With PBEsol, we obtain for tetragonal Pb<sub>2</sub>FeNbO<sub>6</sub> (P4/mmm) (on the lattice of Ba2FeNbO6) a density of states within about 0.2 eV of the Fermi energy of 0.269 states/eV per atom, a spin polarisation of the electronic states near the Fermi level of -50.06 % and a highest spin moment of any atom of 3.438 μ_B. As measured, unstrained PbFe0.5Nb0.5O3 (alloy, rhombohedral perovskite, R3) has an ordered moment of 2.55 μB (polycrystal, for Fe, 4.2 K, neutron diffraction).

Calculations on ScB5P (P4mm) (on the lattice of SmB5P) with r2SCAN yield a density of states within about 0.2 eV of the Fermi energy of 0.383 states/eV per atom.

With LDA, we obtain for orthorhombic NbWSi<sub>2</sub> (Pmmm) (at 3 GPa) a density of states within about 0.2 eV of the Fermi energy of 0.532 states/eV per atom and a ⟨v<sub>F</sub>⟩ of 6.656 10⁵ m/s.

With r2SCAN, we obtain for monoclinic TiTaVSi<sub>6</sub> (P2) (+3% uniaxial strain along [010], other dimensions held) a density of states within about 0.2 eV of the Fermi energy of 0.307 states/eV per atom, an energy relative to the unstrained structure of 16.16 meV/atom and a uniaxial tensile stress (negative in compression) of 12.40 GPa.

Calculations on tetragonal SnV<sub>4</sub>Ge<sub>5</sub> (I-4) with AM05 yield a density of states within about 0.2 eV of the Fermi energy of 0.917 states/eV per atom.

Calculations on tetragonal K<sub>2</sub>ZrWO<sub>6</sub> (P4/mmm) (+4.5% shear strain between [110] and [001]) with PBE yield a density of states within about 0.2 eV of the Fermi energy of 0.092 states/eV per atom.

With PBEsol, we obtain for TaNi (Pm-3m) (on the lattice of TaRu) a density of states within about 0.2 eV of the Fermi energy of 1.502 states/eV per atom, a ⟨v<sub>F</sub>⟩ of 3.014 10⁵ m/s, a single-crystal elastic constant C11 of 133.3 GPa, a single-crystal elastic constant C12 of 155.8 GPa, a single-crystal elastic constant C44 of 18.90 GPa and a highest spin moment of any atom of 0.000 μ_B.

With PBEsol, we obtain for ScCuFe2S4 (P4/mmm) (on the lattice of ScCuMn2S4) a density of states within about 0.2 eV of the Fermi energy of 0.585 states/eV per atom, a spin polarisation of the electronic states near the Fermi level of 6.81 % and a highest spin moment of any atom of 2.267 μ_B.

With PBEsol, we obtain for cubic CeLaCu<sub>4</sub> (F-43m) a density of states within about 0.2 eV of the Fermi energy of 1.499 states/eV per atom, a spin polarisation of the electronic states near the Fermi level of 8.67 % and a highest spin moment of any atom of 0.506 μ_B.

With rSCAN, we obtain for Ti (Im-3m) a density of states within about 0.2 eV of the Fermi energy of 2.219 states/eV per atom and a ⟨v<sub>F</sub>⟩ of 2.949 10⁵ m/s.

Calculations on hexagonal Ni<sub>2</sub>Sn (P6<sub>3</sub>/mmc) with WC yield a density of states within about 0.2 eV of the Fermi energy of 0.614 states/eV per atom.

Calculations on trigonal TiPtS<sub>2</sub>Se<sub>2</sub> (P-3m1) (on the lattice of SnPtS2Se2) with LDA (remark: doubtful) yield a density of states within about 0.2 eV of the Fermi energy of 0.240 states/eV per atom.

With PBE, we obtain for trigonal GaAlNSb (P3m1) (on the lattice of InAlNSb) a density of states within about 0.2 eV of the Fermi energy of 0.325 states/eV per atom.

Calculations on hexagonal Li<sub>2</sub>AuP (P6<sub>3</sub>/mmc) (+1.2% biaxial strain in the (0001) plane) with PBE yield a density of states within about 0.2 eV of the Fermi energy of 0.075 states/eV per atom.

Calculations on MoCoSi (P-62m) (+1.5% uniaxial strain along [11-20]) with PW91 yield a density of states within about 0.2 eV of the Fermi energy of 1.095 states/eV per atom.

Calculations on trigonal TiSnSe (P3m1) (on the lattice of TiSnS) with WC yield a density of states within about 0.2 eV of the Fermi energy of 0.509 states/eV per atom and a ⟨v<sub>F</sub>⟩ of 4.427 10⁵ m/s.

Calculations on CrMoN2 (P-3m1) (+2% biaxial strain in the (0001) plane) with PBEsol yield a density of states within about 0.2 eV of the Fermi energy of 0.683 states/eV per atom, a ⟨v<sub>F</sub>⟩ of 4.238 10⁵ m/s, an energy relative to the unstrained structure of 14.81 meV/atom and a mean in-plane stress (negative in compression) of 13.08 GPa.

Calculations on TiNbSi2 (Pmm2) with PBE yield a density of states within about 0.2 eV of the Fermi energy of 0.599 states/eV per atom and a ⟨v<sub>F</sub>⟩ of 4.510 10⁵ m/s.

Calculations on Sr2TiNbO6 (I4/m) (+3% biaxial strain in the (001) plane) with PBEsol yield a density of states within about 0.2 eV of the Fermi energy of 0.218 states/eV per atom, an energy relative to the unstrained structure of 21.51 meV/atom and a mean in-plane stress (negative in compression) of 9.328 GPa.

With r²SCAN+rVV10, we obtain for monoclinic InGaNAs (Pm) (+0.5% uniaxial strain along [010]) a density of states within about 0.2 eV of the Fermi energy of 0.085 states/eV per atom.

With PBEsol, we obtain for monoclinic SrCu<sub>2</sub>N<sub>2</sub> (P2/m) (+1.5% biaxial strain in the (010) plane, other dimensions held) a density of states within about 0.2 eV of the Fermi energy of 0.691 states/eV per atom, an energy relative to the unstrained structure of 3.744 meV/atom and a mean in-plane stress (negative in compression) of 3.001 GPa.

Calculations on monoclinic ZrTi<sub>3</sub>Si<sub>4</sub> (Pm) with PBE yield a density of states within about 0.2 eV of the Fermi energy of 0.300 states/eV per atom.

Calculations on Hf2CTa (Imm2) with PBEsol yield a density of states within about 0.2 eV of the Fermi energy of 0.738 states/eV per atom and a ⟨v<sub>F</sub>⟩ of 2.925 10⁵ m/s.

Calculations on tetragonal cuprous aluminate (I4mm) (at 8 GPa) with LDA yield a density of states within about 0.2 eV of the Fermi energy of 0.274 states/eV per atom and a ⟨v<sub>F</sub>⟩ of 3.180 10⁵ m/s.

Calculations on NiPtAsI (P3m1) with PBEsol yield a density of states within about 0.2 eV of the Fermi energy of 0.567 states/eV per atom and a ⟨v<sub>F</sub>⟩ of 3.730 10⁵ m/s.

Calculations on trigonal WMoN<sub>2</sub> (P-3m1) (-1% biaxial strain in the (0001) plane) with WC yield a density of states within about 0.2 eV of the Fermi energy of 0.432 states/eV per atom and a ⟨v<sub>F</sub>⟩ of 7.509 10⁵ m/s.

Calculations on CuS (P42/mmc) (+3% uniaxial strain along [110], other dimensions held) with r2SCAN yield a density of states within about 0.2 eV of the Fermi energy of 0.396 states/eV per atom, a ⟨v<sub>F</sub>⟩ of 6.179 10⁵ m/s, an energy relative to the unstrained structure of 4.074 meV/atom and a uniaxial tensile stress (negative in compression) of 2.385 GPa.

Calculations on P-Ti<sub>3</sub>AlC with AM05 yield a density of states within about 0.2 eV of the Fermi energy of 0.598 states/eV per atom.

Calculations on Ta (Im-3m) with PBE yield a density of states within about 0.2 eV of the Fermi energy of 1.350 states/eV per atom and a ⟨v<sub>F</sub>⟩ of 5.877 10⁵ m/s.

Calculations on monoclinic Mn<sub>2</sub>CoNi (P2/m) with WC (remark: not the ground state) yield a density of states within about 0.2 eV of the Fermi energy of 1.539 states/eV per atom, a ⟨v<sub>F</sub>⟩ of 2.039 10⁵ m/s, a spin polarisation of the electronic states near the Fermi level of 8.45 % and a highest spin moment of any atom of 1.976 μ_B.

Calculations on orthorhombic TaNbN<sub>2</sub> (Pmma) (-1% uniaxial strain along [010]) with PBE yield a density of states within about 0.2 eV of the Fermi energy of 0.184 states/eV per atom, an energy relative to the unstrained structure of 1.855 meV/atom and a uniaxial tensile stress (negative in compression) of -5.204 GPa.

Calculations on tetragonal ScTiCu<sub>2</sub> (P4/mmm) (-3.6% biaxial strain in the (001) plane, other dimensions held) with PBEsol yield a density of states within about 0.2 eV of the Fermi energy of 1.070 states/eV per atom, a ⟨v<sub>F</sub>⟩ of 2.469 10⁵ m/s, a spin polarisation of the electronic states near the Fermi level of 14.42 %, a highest spin moment of any atom of 0.342 μ_B, an energy relative to the unstrained structure of 34.77 meV/atom and a mean in-plane stress (negative in compression) of -10.58 GPa.